Simulation summary

DD-RSH-CAM with spin-orbit coupling predicts that Rb2Se5 (P212121) has a calculated excess of the least direct gap over the band gap by DD-RSH-CAM of 0.05 eV. DD-RSH-CAM with spin-orbit coupling gives GaSiAs (Imm2) a calculated excess of the least direct gap over the band gap by DD-RSH-CAM of 0.46 eV. DD-RSH-CAM with spin-orbit coupling predicts that rhombohedral Mg4ZnSe5 (R3m) has a calculated excess of the least direct gap over the band gap by DD-RSH-CAM of 0.00 eV. DD-RSH-CAM with spin-orbit coupling gives orthorhombic Y4O4S3 (Amm2) a calculated excess of the least direct gap over the band gap by DD-RSH-CAM of 0.00 eV. DD-RSH-CAM with spin-orbit coupling predicts that orthorhombic Mg3WN4 (Pmn21) has a calculated excess of the least direct gap over the band gap by DD-RSH-CAM of 0.20 eV. DD-RSH-CAM with spin-orbit coupling predicts that scheelite-type YVO4 has a calculated excess of the least direct gap over the band gap by DD-RSH-CAM of 0.00 eV. DD-RSH-CAM with spin-orbit coupling gives rhombohedral HgZnS2 (R3m) a calculated excess of the least direct gap over the band gap by DD-RSH-CAM of 0.00 eV. DD-RSH-CAM with spin-orbit coupling predicts that monoclinic Zn2VIO7 (Pc) has a calculated excess of the least direct gap over the band gap by DD-RSH-CAM of 0.00 eV. DD-RSH-CAM with spin-orbit coupling predicts that trigonal YAlTeO6 (P-31c) has a calculated excess of the least direct gap over the band gap by DD-RSH-CAM of 0.15 eV. DD-RSH-CAM with spin-orbit coupling predicts that orthorhombic AuAlTe2 (Ibam) has a calculated excess of the least direct gap over the band gap by DD-RSH-CAM of 0.00 eV. DD-RSH-CAM with spin-orbit coupling predicts that Li3SbS4 (Pmn21) has a calculated excess of the least direct gap over the band gap by DD-RSH-CAM of 0.04 eV. DD-RSH-CAM with spin-orbit coupling predicts that tetragonal BaLa2PtO5 (P4/mbm) has a calculated excess of the least direct gap over the band gap by DD-RSH-CAM of 0.15 eV. DD-RSH-CAM with spin-orbit coupling gives monoclinic AgC2O2 (P21/c) a calculated excess of the least direct gap over the band gap by DD-RSH-CAM of 0.05 eV. DD-RSH-CAM with spin-orbit coupling predicts that Hf3Ni3Sb4 (I-43d) has a calculated excess of the least direct gap over the band gap by DD-RSH-CAM of 0.27 eV.